Computed values

diamond cubic Si (Fd-3m), Al on Si's site next to Au on Si's site, charge +1, spin 1/2, about Cs symmetry, nucleus: Si with 4 Si at 2.33 to 2.36 Å, 6.17 Å from the atom with the most spin, mean of 2 alike; PBEsol on HSE06 geometries (remark: the isotropic part lacks core polarization); ²⁹Si a_iso: -6.57 MHz; ²⁹Si anisotropic hyperfine parameter b (with A∥ = a + 2b): -3.40 MHz